Calculated properties

asymmetric 32-degree grain boundary with boundary planes (-3 -2 3) and (-1 -3 8) in theta-phase CuAl2 by r2SCAN + Landauer transport (remark: this method missed its lab check on pure metals' clean boundaries) -> AR 0.968 fΩ m², mean electron reflectance with the (-3 -2 3) grain as the incident side 47.1 %, mean electron reflectance with the (-1 -3 8) grain as the incident side 51.9 %, Landauer conductance divided by cross-sectional area 0.5113 ×10¹⁵ S/m²
amorphous In-Ga oxide (In:Ga = 1:1), O atom (bonded to 2 In and 1 Ga; 2.91 Å from the defect) at an O vacancy holding one H (charge +1; as H on metal; the missing O was bonded to 3 In and 1 Ga; nearest metals Ga at 1.9 Å, In at 2.2 Å, In at 2.5 Å, In at 2.8 Å and In at 3.2 Å) by HSE06 on r2SCAN geometries (remark: such values missed their lab check; a learned potential made the glass) -> ¹⁷O quadrupolar coupling constant C_Q 5.66 MHz
clean Ge0.875Sn0.125(001)-(2×1) strained to Ge (−1.9%), reaction GeH4(g) → GeH3* + H* (dissociative adsorption) at the two atoms of one dimer (bare Ge and bare Ge), 2.56 nm² simulation cell by transition-state theory on r2SCAN+rVV10 (remark: this method missed its lab check on barriers; one random arrangement of the alloy) -> log10 of the reaction rate per free site in s⁻¹ from the gas at 1 Torr and 300 °C 0.8, log10 of the reaction rate per free site in s⁻¹ from the gas at 1 Torr and 400 °C 1.1, log10 of the reaction rate per free site in s⁻¹ from the gas at 1 Torr and 500 °C 1.4, log10 of the rate coefficient in s⁻¹ for crossing the barrier out of the adsorbed state at 300 °C 7.2, log10 of the rate coefficient in s⁻¹ for crossing the barrier out of the adsorbed state at 400 °C 8.0, log10 of the rate coefficient in s⁻¹ for crossing the barrier out of the adsorbed state at 500 °C 8.6
InGaZnO4 (space group P2/m), Zn on Ga's site next to a vacancy of O, with its cations ordered, on the O site with 2 Ga + 2 Zn neighbours at a mean 1.99 Å, net spin 1 μB at charge 0 and 0 μB at charge -1 by HISS (remark: one charge is never the lowest (negative U)) -> mass-weighted displacement ΔQ between charge states 0 and -1 4.81 amu^½ Å, maximum atomic displacement between charge states 0 and -1 0.31 Å
fluorine-passivated wurtzite ZnO(10-10) with 11.9 fluorine atoms per nm², reaction Zn(acac)2* → Zn vacancy + Zn(acac)2(g) at a top Zn atom (originally bonded to 4 F and 1 O), in-plane supercell area: 1.34 nm2 by HSE06-D3(BJ)//r2SCAN+rVV10 (remark: not checked against measurements; crowded by its periodic images; the surface is metastable, as it has a lower form) -> E_des of the etch product 2.64 eV
α-aluminum(III) oxide (space group No. 167), Zr(Al)-H(i) pair, charge 0, atom: Zr with 1 H at 1.73 Å and 6 O at 2.02 to 2.19 Å, part of the defect by r2SCAN ΔSCF (remark: such values missed their lab check, which had only other elements) -> Zr 3d core-level binding energy shift relative to substitutional Zr on the Al site in charge state +1 -1.84 eV, initial-state component of the Zr 3d XPS chemical shift, referenced to zirconium substituting for aluminum in the +1 charge state -1.66 eV, core-hole screening contribution to the Zr 3d binding-energy shift with respect to substitutional Zr_Al with charge +1 -0.18 eV
titanium trialuminide (TiAl3) (space group No. 139), bound Cl–vacancy pair, with the vacancy on the Al site,, minimum-energy Al position, Cl coordination: 4 Ti + 8 Al by RPBE on rescaled r2SCAN geometries (remark: not checked against measurements) -> vacancy trapping energy of interstitial chlorine neglecting zero-point energy (positive when trapping is favorable) 4.51 eV, Cl–vacancy binding energy (relative to interstitial Cl, positive for attraction, with r2SCAN ZPE correction) 4.54 eV
single Cu atom adsorbed on the bare (001) surface of W2N in the tetragonal β-Mo2N structure by r2SCAN+rVV10 (remark: this method missed its lab check on metal adatoms; the program warned about an electronic state; the slab's magnetism may be an artefact; the surface is metastable, as it has a lower form) -> adatom binding energy relative to the free atom (negative = bound) -3.898 eV